Q: What does PET-OMAD-S (machine-learned potential) give for ferroelectric lithium tantalate in R3c, rhombohedral (under biaxial strain of +2.4% in the (11-20) plane, other dimensions fixed)?
A: The energy relative to the unstrained structure is 11.52 meV atom⁻¹ and the mean in-plane normal stress in the tension-positive convention is 6.859 GPa.

Q: What does Tersoff (force field) give for tetragonal Ge<sub>2</sub>Si in I-4m2, tetragonal ((110) biaxial strain, ε = -1%)?
A: The energy relative to the unstrained structure is 2.121 meV atom⁻¹ and the mean in-plane normal stress in the tension-positive convention is -1.580 GPa.

Task: estimate the rigid-ion Morse (force field) result for rhombohedral zinc metasilicate in R32, rhombohedral ((0001) biaxial strain, ε = -1%).
Answer: energy relative to the unstrained structure 2.769 meV atom⁻¹ and mean in-plane normal stress in the tension-positive convention -5.040 GPa

Task: estimate the PBE result for rhombohedral Ga<sub>5</sub>AlAs<sub>6</sub> in R3, rhombohedral ((0001) biaxial strain, ε = +1.2%).
Answer: energy relative to the unstrained structure 3.113 meV atom⁻¹ and mean in-plane normal stress in the tension-positive convention 1.723 GPa